Computed values

Crystal & Space group & Theory & Result \\
\hline
Ca3Hf3TaN8 & #166 & r²SCAN & ⟨V_Bader⟩(Ca) 11.9 Å^3; ⟨V_Bader⟩(Hf) 10.7 Å^3; ⟨V_Bader⟩(Ta) 9.8 Å^3; ⟨V_Bader⟩(N) 15.7 Å^3 \\
Mo12Ge3Si & Pmmm & r²SCAN & ⟨V_Bader⟩(Mo) 14.8 Å^3; ⟨V_Bader⟩(Ge) 15.3 Å^3; ⟨V_Bader⟩(Si) 14.7 Å^3 \\